Simulation summary

| formula | method | remark | reaction threshold energy from thermochemistry at 0 K [eV] |
|---|---|---|---|
| gas-phase dissociative ionization e⁻ + TiCp2Me → TiCpMe + Cp⁺ + 2 e⁻ | B2GP-PLYP-D3(BJ)//ωB97X-D3(BJ) | not checked against measurements | 12.30 |